- La$_{2}$Ga$_{3}$Si$_{2}$ (C2/m, no. 12): DFT (r2SCAN) resistivity times mean free path along worst axis 21.9 ×10⁻¹⁶ Ω m²